Calculated properties

hexagonal Al1 Co2 La1 (space group No. 194) was studied in DFT (r2SCAN), where its spontaneous magnetization equals 0.44 T and its Fermi-level spin polarization equals -30 %.